According to OFR2, Au2CdTe2 [P21/m] (remark: doubtful: it includes the strain energy of another functional's geometry) has a formation energy of -0.1 eV per atom.

At the PET-MAD-S 1.6 (machine-learned potential) level, PtBiS [P2<sub>1</sub>3, cubic] shows a formation energy of -0.4 eV per atom.

At the LDA level, NbRuAl [Amm2] (remark: doubtful: it includes the strain energy of another functional's geometry) shows a formation energy of -0.3 eV per atom.

At the PBEsol level, MgNbCu4 [F-43m] shows a formation energy of 0.1 eV per atom.